DFT results

| formula | functional | remark | result |
|---|---|---|---|
| hexagonal ScAl3C3(0001) covered by orthorhombic Hf3AlN(001) | r²SCAN+rVV10 | this method failed a lab check: work of separation | work of separation W_sep 2.77 J/m2 |
| InSe(0001) [P63/mmc] covered by bcc Cr(100) | r²SCAN+rVV10 | this method failed a lab check: work of separation | work of separation W_sep 1.23 J/m2 |
| monoclinic TaON(100) covered by cubic BeS(110) | r²SCAN+rVV10 | - | work of separation W_sep 1.60 J/m2; smallest cross-interface atomic separation 1.60 Å; interface dipole barrier 0.634 eV |
| tetragonal VNi3(112) covered by face-centered cubic Al(111) | r²SCAN+rVV10 | - | work of separation W_sep 4.02 J/m2; smallest cross-interface atomic separation 2.29 Å; contact potential -0.982 eV |
| rhombohedral AgScO2(01-12) covered by tetragonal GeO2(100) | r²SCAN+rVV10 | - | work of separation W_sep 0.880 J/m2; smallest cross-interface atomic separation 1.86 Å; interface dipole barrier 1.92 eV |
| chalcopyrite CuBS2(101) covered by monoclinic HfS3(001) | r²SCAN+rVV10 | - | work of separation W_sep 0.534 J/m2; smallest cross-interface atomic separation 2.24 Å; interface dipole barrier -0.239 eV |
| cubic K2O(111) covered by cubic CoGa(110) | r²SCAN+rVV10 | this method failed a lab check: work of separation | work of separation W_sep 0.586 J/m2 |
| R-3m KNdTe2(10-14) on F-43m GaN(110) | r²SCAN+rVV10 | - | work of separation W_sep 1.17 J/m2; smallest cross-interface atomic separation 2.58 Å; interface dipole barrier -0.587 eV |
| rutile-type RuO2(110) covered by α-Tl(0001), fit 2 | r²SCAN+rVV10 | - | work of separation W_sep 1.35 J/m2; smallest cross-interface atomic separation 2.25 Å; contact potential -1.98 eV |
| F-43m LiZnN(110) on Pm-3m KMgF3(110) | r²SCAN+rVV10 | - | work of separation W_sep 0.770 J/m2; smallest cross-interface atomic separation 1.89 Å; interface dipole barrier 0.924 eV |
| tetragonal SmSF(001) covered by B2 TmTl(110) | r²SCAN+rVV10 | this method failed a lab check: work of separation | work of separation W_sep 1.13 J/m2 |
| P63/mmc Pm(0001) on Pnma Ru4Si3(001) | r²SCAN+rVV10 | - | work of separation W_sep 3.47 J/m2; smallest cross-interface atomic separation 2.54 Å; contact potential -1.24 eV |